ordered Mg<sub>0.125</sub>Zn<sub>0.875</sub>Se (space group F-43m), Bi<sub>Zn</sub> center, ordered-alloy cell, site 4b, Se coordination number 4, mean interatomic distance to these Se atoms 2.47 Å by r2SCAN meta-GGA -> Bader charge on Bi for defect charge state q = +1 1.11 e